We ran hybrid DFT (HSE06) on tetragonal NiCo2Ga3 intermetallic (space group #123) and found that its N(E) within ~0.2 eV of E_F is 0.176 states/eV per atom, its modulus of rigidity (Hill average) is 93.07 GPa, its E_VRH is 240.2 GPa, its second-order elastic constant C11 is 315.7 GPa, its second-order elastic constant C12 is 110.8 GPa and its second-order elastic constant C13 is 156.0 GPa.

When trigonal Pt2CuAl2 intermetallic (space group #156) is calculated with r²SCAN+rVV10, the N(E) within ~0.2 eV of E_F is 0.441 states/eV per atom, the direction-averaged Drude plasma frequency is 6.313 eV, the Drude plasma frequency for light polarized in the basal plane is 7.025 eV, the c-axis Drude plasma frequency is 4.569 eV, the orientationally averaged ρλ figure of merit is 9.739 10⁻¹⁶ Ω m² and the ρλ perpendicular to the c-axis is 8.216 10⁻¹⁶ Ω m².

When hexagonal Mg3Ir2PtIn3 intermetallic (space group #189) is calculated with r²SCAN+SOC, the N(E) within ~0.2 eV of E_F is 0.425 states/eV per atom.

When rhombohedral Lu2RuNi3 intermetallic (space group #166) (-3.6% biaxial strain in the (10-10) plane) is calculated with TM, the N(E) within ~0.2 eV of E_F is 0.928 states/eV per atom.